[r2SCAN+rVV10] Cs₈MnGa₇O₂₀H₄ (space group P1, #1): volume = 16.8 Å^3/atom
[r2SCAN+rVV10] AlMn₃MoAs₄ (space group Pm, #6): mass per unit volume = 5.92 g cm⁻³, decomposition energy ΔE_d (compound minus competing phases) = 168 meV atom⁻¹, cohesive energy = 3.88 eV/atom, total DOS at the Fermi energy = 0.25 per eV per atom